Simulation summary

| Crystal | Symmetry | Case | Theory | Remark | Result |
|---|---|---|---|---|---|
| RbBeCl₃ | C2/m, no. 12 | K dopant on a Rb site, 1/6 substitution | HSE06 | - | computed widest gap in the density of states around EF 6.869 eV; computed gap between the highest occupied and lowest unoccupied levels 6.869 eV |
| Pd3Ca2Sb4 | I4/mmm | neutral Vac(Sb) (next to 2 Pd), 36-atom simulation cell | r2SCAN | - | density of states N(E) averaged over approximately EF ± 0.4 eV 0.397 states/eV per atom |
| NiPd4Fe4(001) surface | I4/mmm | 5.4 Å thick | HSE06 | doubtful: the run may have ended in a false, metastable or unconverged electronic or spin state | vacuum work function 4.09 eV |
| orthorhombic perovskite bismuth indate(100) surface | Pna2_1 | 6.0 Å thick | HSE06 | - | conduction band minimum below the vacuum level 3.11 eV |
| RuPSe(010) surface | P2_1/c | 5.9 Å thick | HSE06 | - | valence band maximum below the vacuum level 5.20 eV |
| AlSc2Y2N5(100) surface | C2/m | 18.8 Å thick | HSE12s | - | computed Eg^dir 0.504 eV |
| LaRu2SiAs | I4mm | (100) surface, 10.5 Å film | r2SCAN+SOC | - | density of states N(E) averaged over approximately EF ± 0.2 eV 0.483 states/eV per atom |
| SnZrHf2Se3S5 | P1 | - | rev-vdW-DF2 | - | volume per atom 24.2 A^3/atom |
| cobalt diselenide(001) surface | Fd-3m | 9.6 Å thick | LDA | - | vacuum work function 5.29 eV |
| cadmium diarsenide(001) surface | P2_1/c | 12.3 Å thick | r2SCAN | - | computed Eg^dir 0.324 eV |
| AlPtCa(10-10) surface | P-62m | 11.8 Å thick | vdW-DF-C09 | doubtful: it includes the strain energy of another functional's geometry | surface formation energy 1.40 J/m2 |
| Hf2ZrSeTe5 | P3m1 | - | SOGGA | - | density of states N(E) averaged over approximately EF ± 0.4 eV 0.267 states/eV per atom |
| GaCoMnTi | F-43m | - | r2SCAN | doubtful | density of states N(E) averaged over approximately EF ± 0.4 eV 0.750 states/eV per atom; spin polarization near the Fermi level -34.72 %; maximum local spin moment 3.629 μ_B |
| CuLa2Si | R3m | - | r2SCAN | - | density of states N(E) averaged over approximately EF ± 0.2 eV 0.705 states/eV per atom; mean Fermi velocity ⟨vF⟩ 3.518 10⁵ m/s |
| Cu2MgSr | P6_3/mmc | neutral Cu(i), 32-atom simulation cell | LDA | - | density of states N(E) averaged over approximately EF ± 0.4 eV 0.461 states/eV per atom |
| Zn2HgCdTe4 | P-4m2 | Se(Te) (next to 2 Hg and 2 Zn), doped with 6.25% selenium | RS-DDH | - | computed widest gap in the density of states around EF 1.099 eV; computed gap between the highest occupied and lowest unoccupied levels 1.099 eV |
| TiAlMo12 | P2/m | - | r2SCAN | - | volume per atom 15.6 A^3/atom |
| Cd2STe | P3m1 | neutral Te interstitial, 36-atom cell | M06-2X | - | computed widest gap in the density of states around EF 3.229 eV; computed gap between the highest occupied and lowest unoccupied levels 3.229 eV |
| CuHfSi2 | - | (100)-oriented film, roughly 7 Å in thickness, outermost Cu sites occupied by Au | HSE06 | - | density of states N(E) averaged over approximately EF ± 0.2 eV 0.374 states/eV per atom |
| NpSbTe | P4/nmm | - | PBEsol | - | density of states N(E) averaged over approximately EF ± 0.4 eV 2.293 states/eV per atom; spin polarization near the Fermi level 89.29 %; maximum local spin moment 3.593 μ_B |
| ordered SrGa1.5Al0.5 | P-6m2 | neutral Al(i), 24-atom simulation cell | PBEsol | - | density of states N(E) averaged over approximately EF ± 0.4 eV 0.469 states/eV per atom |
| V12Ge3As | Fm-3 | - | PET-OMat-S (machine-learned potential) | - | bulk modulus 160 GPa |
| SrLaAuSTe2 | Cmcm | - | HSE06 | - | lattice parameter a 4.404 angstrom; unit-cell parameter b 14.62 angstrom; c-axis length 10.89 angstrom; mass per unit volume 6.732 g cm⁻³; average nearest-neighbor distance ⟨dNN⟩ 2.802 angstrom; minimum interatomic distance 2.636 angstrom |
| SnPbSe2 | R3m | two-dimensional crystal, 1L | rVV10 | doubtful: the gap is so narrow that the bands may be inverted | harmonic average of the effective mass of holes over crystal directions 0.482 m0 |
| In8Zn(110) surface | I4/mmm | 14.0 Å thick | PBEsol | - | vacuum work function 4.02 eV |
| Ag6Pd7(10-11) surface | R-3m | 13.3 Å thick | EAM (force field) | - | surface formation energy 1.17 J/m2 |
| MgScZnIn | F-43m | Li substituting for Mg, 1 in 8 | PET-OMat-S (machine-learned potential) | - | energy of substitution -0.47 eV |
| Re2S3Se | P-1 | - | MACE-MPA-0+D3(BJ) (machine-learned potential) | without LO-TO splitting | highest phonon wavenumber at q = 0 (without LO–TO splitting) 411 1/cm |
| Mg3Au2Zn4 | C2/m | - | PET-MAD-S 1.6 (machine-learned potential) | - | formation energy from the elements -0.29 eV atom⁻¹ |
| Cd3AgPS6 | Cc | neutral Li(i), 44-atom simulation cell | TM | - | computed widest gap in the density of states around EF 1.483 eV; computed gap between the highest occupied and lowest unoccupied levels 0.000 eV |
| Cu4Sb4Se3STe4 | Pm | - | rev-vdW-DF2 | - | mass per unit volume 6.168 g cm⁻³; average nearest-neighbor distance ⟨dNN⟩ 2.682 angstrom; lattice parameter a 7.201 angstrom; unit-cell parameter b 4.165 angstrom; c-axis length 13.85 angstrom; lattice angle β of the conventional cell 99.87 degrees |
| SnMg2SrSi | I4mm | Ga(Sn), 1 out of 5 | r2SCAN+SOC | - | energy of substitution 0.11 eV |